DFT results

At the DD-PBE0 on r2SCAN+rVV10 geometries level, Ruddlesden-Popper Sr3Ti2O7 ((001) film at -1% biaxial strain, space group I4/mmm) (remark: not checked against measurements) shows a computed band gap of 3.66 eV.